InGaZnO4 (amorphous), reaction In-O + H2O → In-OH + H-O of one molecule with one In-O bond, at one 2.12 Å bond picked for a low transition state, with the attacked In bonded to 6 O, and the leaving O to 1 Zn and 2 In at angles of 116° and 138° to the bond by transition-state theory on r²SCAN+rVV10 (remark: not checked against measurements; a learned potential made the glass; other bonds change too; may be several orders of magnitude too high; the search is unsure in glasses with a metal; the attacked bond doesn't fully break; no tunnelling or back reaction) -> log10 of the rate per bond in s⁻¹ (in equilibrium with the gas at 1 bar, 25 °C) 8.4
alpha-quartz SiO2 (P3221), Cu on Si's site, charge -2, spin 1/2, about C2 symmetry, nucleus: O with 1 Si at 1.55 Å and 1 Cu at 1.87 Å, 1.87 Å from the atom with the most spin, mean of 2 alike by r²SCAN on HSE06 geometries (remark: in a test radical the isotropic part was over 25% off the all-electron value) -> isotropic ¹⁷O hyperfine coupling a -24.4 MHz, axial ¹⁷O hyperfine coupling b (A∥ = a + 2b) -11.0 MHz
Ru(0001) with one hcp-bound O atom per four top-layer Ru atoms (2×2 periodicity), surface Ru atom (bonded to H, O and 9 Ru; 1.1 Å below the adsorbate-free surface's top heavy atom; one of 2 alike) beside reacted SiH3(NiPr2) (split into C6H14NSi (on O and Ru) and 3 × H (on Ru)), coverage 0.99 per nm² by r²SCAN+rVV10 (remark: other products may be lower) -> bond length Ru-H 1.86 Å, bond length Ru-O 2.02 Å, shortest bond length Ru-Ru 2.57 Å, longest bond length Ru-Ru 2.84 Å
clean Cu(100), ordered monolayer of the phosphonic acid C2H7O3P (R-PO(OH)2 → RPO3H* + ½ H2, R = ethyl), 3.94 molecules per nm², 1 per cell by rev-vdW-DF2 (remark: this kind of calculation missed its lab check; such changes were mostly too negative) -> change in work function on coating -1.31 eV